Within r2SCAN+rVV10, Y₂ErRb₃S₆ [C2/m] is found to have a minimum erbium–sulfur bond distance d_min of 2.74 angstrom, a minimum yttrium–sulfur bond distance d_min of 2.76 angstrom and a minimum rubidium–sulfur bond distance d_min of 3.29 angstrom.

Within r2SCAN+rVV10, Pu₂NpRb₂S₆ [C2/m] is found to have a minimum neptunium–sulfur bond distance d_min of 2.71 angstrom, a minimum plutonium–sulfur bond distance d_min of 2.79 angstrom and a minimum rubidium–sulfur bond distance d_min of 3.35 angstrom.

Within r2SCAN+rVV10, C₈H₅BrN₂S [P-1] is found to have a minimum carbon–hydrogen bond distance d_min of 1.08 angstrom, a minimum carbon–nitrogen bond distance d_min of 1.31 angstrom, a d_NN(C–C) of 1.37 angstrom, a minimum carbon–sulfur bond distance d_min of 1.71 angstrom and a minimum carbon–bromine bond distance d_min of 1.87 angstrom.

Within r2SCAN+U, CrNiMg₃₀O₃₂ [P4/mmm] is found to have a minimum magnesium–oxygen bond distance d_min of 1.99 angstrom, a minimum chromium–oxygen bond distance d_min of 2.10 angstrom and a minimum nickel–oxygen bond distance d_min of 2.11 angstrom.

RuHgBr₆ [C2/m] was studied in r2SCAN+rVV10, where its minimum ruthenium–bromine bond distance d_min equals 2.43 angstrom and its minimum mercury–bromine bond distance d_min equals 2.72 angstrom.

C₈H₁₆Cl₂CuHg₂N₈ [P-1] was studied in r2SCAN+rVV10, where its minimum nitrogen–hydrogen bond distance d_min equals 1.02 angstrom, its minimum carbon–hydrogen bond distance d_min equals 1.09 angstrom, its minimum carbon–nitrogen bond distance d_min equals 1.16 angstrom, its minimum copper–nitrogen bond distance d_min equals 1.99 angstrom, its minimum mercury–carbon bond distance d_min equals 2.04 angstrom and its minimum hydrogen–chlorine bond distance d_min equals 2.23 angstrom.

Within DFT-r2SCAN, YRbSiO₄ [P2₁/m] is found to have a minimum silicon–oxygen bond distance d_min of 1.62 angstrom, a minimum yttrium–oxygen bond distance d_min of 2.27 angstrom and a minimum rubidium–oxygen bond distance d_min of 2.81 angstrom.

Within r2SCAN+U+rVV10, MnCaNaBr₆ [P312] is found to have a minimum manganese–bromine bond distance d_min of 2.60 angstrom, a minimum calcium–bromine bond distance d_min of 2.85 angstrom and a minimum sodium–bromine bond distance d_min of 2.96 angstrom.

Within DFT-r2SCAN, Ga₆Ni₁₀B [P-31m] is found to have a minimum nickel–boron bond distance d_min of 1.99 angstrom, a minimum nickel–gallium bond distance d_min of 2.39 angstrom and a d_NN(Ni–Ni) of 2.41 angstrom.

Ga₃In₂P₃S₃ [Pmm2] was studied in DFT-r2SCAN, where its minimum gallium–sulfur bond distance d_min equals 2.31 angstrom, its minimum gallium–phosphorus bond distance d_min equals 2.35 angstrom and its minimum indium–sulfur bond distance d_min equals 2.39 angstrom.

TiCr₂Na₂Se₆ [C2/m] was studied in DFT-r2SCAN, where its minimum chromium–selenium bond distance d_min equals 2.55 angstrom, its minimum titanium–selenium bond distance d_min equals 2.57 angstrom and its minimum sodium–selenium bond distance d_min equals 2.96 angstrom.

Within DFT-r2SCAN, ReGd₂B₆ [Pbam] is found to have a d_NN(B–B) of 1.73 angstrom, a minimum rhenium–boron bond distance d_min of 2.37 angstrom and a minimum gadolinium–boron bond distance d_min of 2.62 angstrom.

Within DFT-r2SCAN, NpSrN₃ [C2/m] is found to have a minimum neptunium–nitrogen bond distance d_min of 1.86 angstrom and a minimum strontium–nitrogen bond distance d_min of 2.69 angstrom.

FeZnMg₃₀O₃₂ [P4/mmm] was studied in r2SCAN+U, where its minimum magnesium–oxygen bond distance d_min equals 2.05 angstrom, its minimum iron–oxygen bond distance d_min equals 2.08 angstrom and its minimum zinc–oxygen bond distance d_min equals 2.13 angstrom.

InCSO₃F₃ [P-1] was studied in r2SCAN+rVV10, where its minimum carbon–fluorine bond distance d_min equals 1.33 angstrom, its minimum sulfur–oxygen bond distance d_min equals 1.45 angstrom and its minimum indium–oxygen bond distance d_min equals 2.54 angstrom.

Within DFT-r2SCAN, La6YAl2 [C2/m] is found to have a minimum yttrium–aluminum bond distance d_min of 3.11 angstrom, a minimum lanthanum–aluminum bond distance d_min of 3.27 angstrom and a d_NN(La–La) of 3.36 angstrom.

InPd₅ [C2/m] was studied in DFT-r2SCAN, where its d_NN(Pd–Pd) equals 2.78 angstrom and its minimum palladium–indium bond distance d_min equals 2.81 angstrom.

Within r2SCAN+U+rVV10, ordered TiI₀.₅Cl₂.₅ [Amm2] is found to have a minimum titanium–chlorine bond distance d_min of 2.43 angstrom and a minimum titanium–iodine bond distance d_min of 2.78 angstrom.

Y₂PbSi₂S₈ [Cc] was studied in DFT-r2SCAN, where its minimum silicon–sulfur bond distance d_min equals 2.10 angstrom, its minimum yttrium–sulfur bond distance d_min equals 2.71 angstrom and its minimum lead–sulfur bond distance d_min equals 2.82 angstrom.

Within r2SCAN+rVV10, NpIn₂Cl₆ [P4₂/mnm] is found to have a minimum neptunium–chlorine bond distance d_min of 2.61 angstrom and a minimum indium–chlorine bond distance d_min of 3.07 angstrom.

Hg₂AgCsCl₆ [C2/c] was studied in r2SCAN+rVV10, where its minimum mercury–chlorine bond distance d_min equals 2.36 angstrom, its minimum silver–chlorine bond distance d_min equals 2.45 angstrom and its minimum cesium–chlorine bond distance d_min equals 3.38 angstrom.

Within DFT-r2SCAN, GaPdNiBa [R3m] is found to have a minimum nickel–gallium bond distance d_min of 2.51 angstrom, a minimum palladium–gallium bond distance d_min of 2.54 angstrom and a minimum barium–nickel bond distance d_min of 3.11 angstrom.

Within DFT-r2SCAN, Au₂Pd₆V [P-62m] is found to have a minimum vanadium–palladium bond distance d_min of 2.57 angstrom and a minimum palladium–gold bond distance d_min of 2.74 angstrom.

C₁₄H₁₂O₄S₈ [P-1] was studied in r2SCAN+rVV10, where its minimum carbon–hydrogen bond distance d_min equals 1.09 angstrom, its d_NN(C–C) equals 1.35 angstrom, its minimum carbon–oxygen bond distance d_min equals 1.40 angstrom and its minimum carbon–sulfur bond distance d_min equals 1.73 angstrom.